Calculations on HfTi2O6 (hafnium titanium oxide) in Pbcn with hybrid DFT (HSE06) yield a computed energy gap of 4.9 eV.
Calculations on Ca2Co3O8 (calcium cobalt oxide) in C2/m with DFT (r2SCAN) yield a computed energy gap of 0.3 eV.
With hybrid DFT (HSE06), we obtain for Pb4Bi2S7 (lead bismuth sulfide) in Cmcm a computed energy gap of 1.1 eV.
With DFT (r2SCAN), we obtain for Ba2Ni2Si (barium nickel silicide) in R-3m a computed energy gap of 0.0 eV.